Calculations on La5InS4 (I4/m) with PBEsol yield a formation energy from the elements of -1.8 eV atom⁻¹.

Calculations on SnSiTe2 (Cm) with r2SCAN+rVV10 yield a formation energy from the elements of 0.0 eV atom⁻¹.

Calculations on C15 CuBe₂ with r2SCAN+rVV10 yield a formation energy from the elements of -0.1 eV atom⁻¹.

With r2SCAN, we obtain for BaBeSi (P6₃/mmc) a formation energy from the elements of -0.2 eV atom⁻¹.

Calculations on Rb4ThSe8 (I-4) with r2SCAN+rVV10 yield a formation energy from the elements of -1.2 eV atom⁻¹.

With r2SCAN, we obtain for NbMo₂TcGa₃Al₁₇ (P312) a formation energy from the elements of -0.2 eV atom⁻¹.

With r2SCAN+U, we obtain for Co₄Mn₅O₁₀ (Cc) a formation energy from the elements of -1.6 eV atom⁻¹.

Calculations on V₅B₂S₂ (Cmce) with PBEsol yield a formation energy from the elements of -0.9 eV atom⁻¹.

With r2SCAN, we obtain for Pd5Au2O8 (P-1) a formation energy from the elements of -0.4 eV atom⁻¹.

With r2SCAN+U+rVV10, we obtain for Pb₂Mn₃Se₃Br₄ (C2/m) a formation energy from the elements of -1.0 eV atom⁻¹.

Calculations on YSiTe₃ (R3̄) with r2SCAN+rVV10 yield a formation energy from the elements of -0.9 eV atom⁻¹.

Calculations on PaGe (C2/m) with r2SCAN yield a formation energy from the elements of -0.5 eV atom⁻¹.

With r2SCAN, we obtain for cadmium metavanadate (C2/m) a formation energy from the elements of -2.3 eV atom⁻¹.

With r2SCAN+rVV10, we obtain for KNaSb2Se4 (P2/c) a formation energy from the elements of -0.8 eV atom⁻¹.

Calculations on magnesium germanium arsenide (Pna2₁) with HSE06 yield a formation energy from the elements of -0.3 eV atom⁻¹.

With r2SCAN, we obtain for LiLaMg₂ (Fm3̄m) a formation energy from the elements of 0.0 eV atom⁻¹.